Relaxed structures from a DFT study of these cases:
- interstitial He in Ni2Si (Pnma)
- a neutral Ni vacancy in Ni2Si (Pnma); the lowest of the inequivalent Ni sites
- He trapped at a vacancy of Ni in Ni2Si (Pnma); the lowest of the inequivalent Ni sites
- a neutral Si vacancy in Ni2Si (Pnma)
- He trapped at a vacancy of Si in Ni2Si (Pnma)
- He migration by the interstitial mechanism in Ni2Si (Pnma)

They can include metastable forms, forms that only their symmetry keeps from distorting, and reference structures, such as a clean host or a free molecule. Many lattices were held, and may come from another functional. Learned potentials proposed many of the starting structures, and made any amorphous part.

A supercell (1 He, 64 Ni and 32 Si atoms), relaxed in r2SCAN:
97
Lattice="0 7.394 7.0094 0 -7.394 7.0094 9.878 0 -7.0094" pbc="T T T"
Ni 9.014 0.958 -3.917
Ni 5.804 -0.924 -3.084
Si 8.412 -0.923 -2.763
Si 8.443 2.826 -2.704
Ni 7.21 -2.794 -2.063
Ni 7.21 0.947 -2.065
Ni 9.672 -2.814 -1.472
Ni 4.746 0.922 -1.48
Ni 9.671 0.968 -1.473
Ni 9.682 4.596 -1.373
Si 6.008 -0.924 -0.79
Si 5.965 2.808 -0.843
Ni 8.35 -0.923 -0.522
Ni 8.224 -4.649 -0.43
Ni 3.339 -0.924 -0.444
Ni 8.223 2.801 -0.429
Ni 6.536 -2.842 0.383
Ni 1.657 0.924 0.433
Ni 6.537 0.994 0.382
Ni 6.548 4.62 0.402
Si 8.802 -6.458 0.842
Si 3.941 -2.776 0.769
Si 8.889 -2.818 0.765
Si 3.941 0.929 0.769
Si 8.888 0.971 0.766
Si 8.802 4.611 0.843
He 7.504 -0.925 1.331
Ni 5.143 -4.651 1.437
Ni 5.143 2.803 1.439
Ni 0.195 -0.923 1.45
Ni 5.108 -0.924 1.463
Ni 2.638 -0.925 2
Ni 2.677 2.772 2.031
Ni 7.616 -4.549 2.069
Ni 7.617 2.703 2.07
Ni 7.6 6.469 2.075
Si 6.383 -6.45 2.696
Si 1.415 -2.774 2.708
Si 6.24 -2.754 2.697
Si 1.416 0.927 2.707
Si 6.239 0.907 2.697
Si 6.383 4.602 2.696
Ni 7.561 -0.922 2.917
Ni 3.986 -2.782 3.069
Ni 9.144 -2.765 3.084
Ni 3.985 0.933 3.069
Ni 9.146 0.919 3.084
Ni 4.098 4.623 3.068
Ni 9.015 4.589 3.094
Ni 0.853 -4.631 3.925
Ni 5.772 -4.606 3.91
Ni 0.819 -0.923 3.921
Ni 0.853 2.783 3.924
Ni 5.772 2.76 3.91
Ni 5.47 -0.924 4.002
Si 3.5 -4.633 4.295
Si 3.289 -0.924 4.265
Si 8.443 2.721 4.305
Si 3.499 2.785 4.295
Si 3.526 6.47 4.289
Si 8.793 -0.924 4.593
Ni 7.191 -2.675 4.888
Ni 7.191 0.826 4.887
Ni 2.28 -6.461 4.969
Ni 2.23 -2.811 4.96
Ni 2.23 0.963 4.961
Ni 2.28 4.612 4.97
Ni 4.696 -2.784 5.55
Ni 4.696 0.937 5.549
Ni 4.746 4.623 5.53
Ni 9.682 0.95 5.635
Si 1.072 -4.622 6.213
Si 1.012 -0.923 6.202
Si 5.962 -0.924 6.202
Si 5.966 2.738 6.166
Si 1.072 2.774 6.213
Si 1.066 6.47 6.232
Ni 3.336 -4.623 6.583
Ni 3.299 -0.924 6.56
Ni 3.336 2.775 6.582
Ni 8.219 -0.924 6.691
Ni 1.62 -2.771 7.422
Ni 1.62 0.923 7.423
Ni 6.548 0.927 7.411
Ni 1.657 4.622 7.443
Si 3.897 -2.76 7.794
Si 3.896 0.912 7.794
Ni 0.218 -4.65 8.449
Ni 0.208 -0.923 8.442
Ni 5.157 -0.923 8.445
Ni 0.218 2.803 8.449
Ni 2.707 -0.924 9.028
Ni 2.677 2.775 9.04
Si 1.491 -2.784 9.699
Si 1.493 0.937 9.699
Ni 4.098 0.924 10.078
Ni 1.013 -0.924 10.909

A supercell (1 He, 64 Ni and 32 Si atoms), relaxed in r2SCAN:
97
Lattice="0 7.394 7.0094 0 -7.394 7.0094 9.878 0 -7.0094" pbc="T T T"
Ni 9.027 0.931 -3.92
Ni 5.79 -0.922 -3.089
Si 8.442 -0.918 -2.686
Si 8.437 2.785 -2.684
Ni 7.2 -2.794 -2.092
Ni 7.2 0.931 -2.081
Ni 4.739 0.931 -1.457
Ni 9.667 -2.723 -1.442
Ni 9.651 0.923 -1.418
Ni 9.668 4.582 -1.402
Si 5.998 -0.922 -0.827
Si 6.015 2.775 -0.844
Ni 8.309 -4.551 -0.363
Ni 3.318 -0.922 -0.449
Ni 8.252 -0.911 -0.388
Ni 8.257 2.763 -0.393
Ni 6.573 -2.754 0.413
Ni 1.615 0.923 0.423
Ni 6.583 0.931 0.375
Ni 6.577 4.587 0.424
Si 8.789 -6.467 0.802
Si 3.915 -2.768 0.767
Si 8.844 -2.741 0.841
Si 3.893 0.924 0.776
Si 8.831 4.62 0.815
Si 8.83 0.921 0.859
Ni 5.155 -4.619 1.434
Ni 0.191 -0.909 1.433
Ni 5.159 -0.913 1.401
Ni 5.147 2.771 1.386
Ni 2.663 -0.919 1.991
Ni 2.677 2.752 2.03
Ni 7.607 -4.605 2.078
Ni 7.621 -0.911 2.149
Ni 7.625 2.758 2.126
Ni 7.612 6.467 2.064
Si 6.251 0.942 2.602
Si 6.372 -6.464 2.685
Si 1.474 -2.767 2.706
Si 6.309 -2.752 2.687
Si 1.423 0.925 2.704
Si 6.352 4.611 2.7
Ni 3.982 -2.826 3.048
Ni 9.107 -2.809 3.09
Ni 4.019 0.915 3.079
Ni 9.086 0.923 3.136
Ni 4.068 4.613 3.069
Ni 9.082 4.666 3.068
Ni 0.947 -4.629 3.914
Ni 5.773 -4.61 3.908
Ni 5.438 -1.033 3.883
Ni 0.85 -0.916 3.921
Ni 0.846 2.766 3.938
Ni 5.679 2.783 3.884
Si 3.491 -4.647 4.295
Si 3.293 -0.936 4.268
Si 3.458 2.768 4.292
Si 8.638 2.868 4.321
Si 3.517 6.467 4.289
Si 8.766 -0.998 4.354
He 6.918 -0.15 4.524
Ni 7.189 -2.696 4.894
Ni 2.279 -6.474 4.983
Ni 2.238 -2.802 4.988
Ni 2.228 0.948 4.981
Ni 7.253 1.381 5.028
Ni 2.272 4.598 4.988
Ni 4.697 -2.845 5.538
Ni 4.738 4.645 5.537
Ni 4.718 0.908 5.552
Ni 9.666 0.891 5.589
Si 0.989 -4.619 6.224
Si 1.035 -0.91 6.225
Si 1.053 2.754 6.232
Si 5.947 2.809 6.219
Si 1.039 6.455 6.227
Si 5.832 -1.004 6.299
Ni 3.275 -4.633 6.574
Ni 3.324 -0.934 6.572
Ni 8.2 -0.941 6.584
Ni 3.341 2.773 6.574
Ni 1.605 -2.77 7.435
Ni 1.634 0.916 7.446
Ni 6.527 0.897 7.394
Ni 1.625 4.612 7.443
Si 3.885 -2.783 7.789
Si 3.921 0.916 7.795
Ni 0.207 -4.635 8.474
Ni 0.219 -0.915 8.495
Ni 5.141 -0.948 8.499
Ni 0.207 2.771 8.476
Ni 2.704 -0.931 9.034
Ni 2.681 2.744 9.015
Si 1.489 -2.804 9.71
Si 1.474 0.92 9.71
Ni 4.101 0.922 10.084
Ni 1.039 -0.944 10.924

A supercell (1 He, 63 Ni and 32 Si atoms), relaxed in r2SCAN:
96
Lattice="0 7.394 7.0094 0 -7.394 7.0094 9.878 0 -7.0094" pbc="T T T"
Ni 9.027 0.94 -3.946
Ni 5.789 -0.929 -3.095
Si 8.458 -0.929 -2.757
Si 8.445 2.777 -2.701
Ni 7.199 -2.772 -2.069
Ni 7.199 0.914 -2.07
Ni 9.671 -2.789 -1.474
Ni 4.729 0.907 -1.453
Ni 9.669 0.933 -1.469
Ni 9.66 4.658 -1.385
Si 5.993 -0.929 -0.812
Si 5.96 2.758 -0.814
Ni 8.232 -4.619 -0.43
Ni 3.317 -0.929 -0.419
Ni 8.273 -0.929 -0.449
Ni 8.226 2.76 -0.431
Ni 6.574 -2.774 0.412
Ni 1.658 0.913 0.4
Ni 6.574 0.915 0.412
Ni 6.505 4.611 0.407
Si 8.771 -6.484 0.789
Si 3.906 -2.775 0.795
Si 8.854 -2.787 0.792
Si 3.901 0.917 0.796
Si 8.853 0.93 0.792
Si 8.761 4.622 0.789
Ni 5.147 -4.621 1.438
He 0.235 -0.947 1.428
Ni 5.165 -0.928 1.435
Ni 5.146 2.762 1.438
Ni 2.684 2.783 2.046
Ni 7.612 6.465 2.008
Ni 7.615 -4.607 2.055
Ni 2.696 -0.93 2.07
Ni 7.632 -0.929 2.052
Ni 7.614 2.747 2.057
Si 6.386 -6.474 2.697
Si 1.438 -2.79 2.697
Si 6.369 -2.769 2.695
Si 1.438 0.931 2.696
Si 6.366 0.91 2.695
Si 6.387 4.617 2.697
Ni 4.101 -2.78 3.072
Ni 9.039 -2.781 3.087
Ni 4.098 0.923 3.073
Ni 9.04 0.922 3.086
Ni 4.108 4.621 3.069
Ni 9.025 4.594 3.063
Ni 0.835 -4.64 3.915
Ni 5.787 -4.627 3.914
Ni 0.849 -0.928 3.902
Ni 5.78 -0.929 3.924
Ni 0.835 2.782 3.915
Ni 5.785 2.77 3.914
Si 3.513 -4.627 4.287
Si 3.504 -0.929 4.295
Si 8.457 -0.929 4.302
Si 3.511 2.771 4.287
Si 8.445 2.758 4.309
Si 3.508 6.465 4.295
Ni 2.261 -6.466 4.917
Ni 2.254 -2.782 4.933
Ni 7.19 -2.779 4.942
Ni 2.255 0.925 4.936
Ni 7.19 0.921 4.941
Ni 2.258 4.611 4.918
Ni 4.716 -2.783 5.543
Ni 4.718 0.927 5.543
Ni 9.661 0.876 5.621
Ni 4.728 4.628 5.555
Si 1.096 6.464 6.129
Si 1.046 -4.644 6.19
Si 1.024 -0.928 6.193
Si 5.911 -0.928 6.208
Si 1.048 2.787 6.189
Si 5.964 2.777 6.195
Ni 3.327 -4.623 6.569
Ni 3.296 -0.928 6.575
Ni 8.158 -0.929 6.559
Ni 3.329 2.765 6.569
Ni 1.613 -2.79 7.408
Ni 1.612 0.934 7.409
Ni 6.512 0.925 7.417
Ni 1.665 4.62 7.409
Si 3.892 -2.777 7.797
Si 3.892 0.92 7.797
Ni 0.21 -4.676 8.429
Ni 0.208 -0.929 8.429
Ni 0.209 2.822 8.427
Ni 5.126 -0.927 8.457
Ni 2.674 -0.929 9.053
Ni 2.684 2.757 9.056
Si 1.42 -2.782 9.681
Si 1.421 0.925 9.682
Ni 4.108 0.915 10.079
Ni 0.847 -0.928 10.886

A supercell (1 He, 64 Ni and 31 Si atoms), relaxed in r2SCAN:
96
Lattice="0 7.394 7.0094 0 -7.394 7.0094 9.878 0 -7.0094" pbc="T T T"
Ni 9.015 0.934 -3.93
Ni 5.704 -0.927 -3.072
Si 8.469 -0.927 -2.71
Si 8.434 2.78 -2.693
Ni 7.189 -2.756 -2.066
Ni 7.189 0.903 -2.068
Ni 4.723 0.951 -1.462
Ni 9.638 4.56 -1.502
Ni 9.66 -2.777 -1.432
Ni 9.661 0.922 -1.432
Si 5.93 -0.926 -0.799
Si 5.987 2.779 -0.799
Ni 8.237 -4.618 -0.407
Ni 3.4 -0.927 -0.441
Ni 8.213 -0.926 -0.431
Ni 8.239 2.764 -0.407
Ni 6.553 -2.77 0.419
Ni 1.619 0.948 0.441
Ni 6.554 0.917 0.418
Ni 6.611 4.614 0.431
Si 8.934 -6.501 0.752
Si 3.873 -2.767 0.794
Si 8.818 -2.764 0.801
Si 3.872 0.915 0.793
Si 8.82 0.91 0.801
Si 8.934 4.648 0.753
Ni 5.151 -4.619 1.438
Ni 5.151 2.766 1.436
Ni 5.155 -0.926 1.463
Ni 0.192 -0.927 1.575
Ni 2.683 -0.929 2.031
Ni 7.618 -4.62 2.062
Ni 7.629 -0.926 2.097
Ni 2.686 2.775 2.08
Ni 7.617 2.764 2.061
Ni 7.612 6.467 2.074
Si 6.364 -6.481 2.707
Si 1.415 -2.769 2.696
Si 6.37 -2.77 2.703
Si 1.417 0.913 2.694
Si 6.367 0.917 2.702
Si 6.365 4.628 2.707
Ni 4.105 -2.774 3.079
Ni 9.05 -2.771 3.073
Ni 4.101 0.918 3.079
Ni 9.049 0.916 3.073
Ni 4.099 4.633 3.073
Ni 9.013 4.605 3.079
Ni 0.821 -4.611 3.918
Ni 5.801 -4.624 3.926
Ni 5.744 -0.927 3.934
Ni 0.824 2.753 3.915
Ni 5.798 2.772 3.925
Ni 0.862 -0.928 3.954
Si 3.541 -4.618 4.299
Si 3.482 -0.928 4.291
Si 3.54 2.763 4.3
Si 8.433 2.76 4.316
Si 3.382 6.466 4.303
Si 8.571 -0.927 4.357
Ni 2.26 -6.398 4.939
Ni 2.261 -2.792 4.943
Ni 7.187 -2.741 4.935
Ni 2.261 0.936 4.942
Ni 7.185 0.888 4.933
Ni 2.261 4.54 4.939
Ni 9.638 0.977 5.507
Ni 4.724 4.59 5.548
Ni 4.73 -2.781 5.57
Ni 4.729 0.926 5.571
Si 1.038 -4.639 6.207
Si 1.05 -0.927 6.216
Si 5.988 -0.927 6.211
Si 1.038 2.783 6.205
Si 5.985 2.762 6.21
He 1.046 6.447 6.27
Ni 3.308 -4.622 6.587
Ni 3.323 -0.927 6.571
Ni 8.235 -0.926 6.595
Ni 3.306 2.771 6.589
Ni 1.631 -2.784 7.425
Ni 1.632 0.929 7.425
Ni 6.609 0.925 7.44
Ni 1.619 4.588 7.454
Si 3.899 -2.777 7.807
Si 3.899 0.924 7.807
Ni 0.211 -0.928 8.421
Ni 5.166 -0.928 8.434
Ni 0.203 -4.602 8.455
Ni 0.204 2.746 8.457
Ni 2.691 -0.927 9.018
Ni 2.686 2.763 9.091
Si 1.443 -2.778 9.714
Si 1.442 0.923 9.716
Ni 4.1 0.906 10.084
Ni 0.913 -0.929 10.893
